Calculated properties

Q: What does r2SCAN give for rhombohedral SrCaO$_2$ (R$\bar{3}$m)?
A: The formation energy from the elements is -3.1 eV atom⁻¹.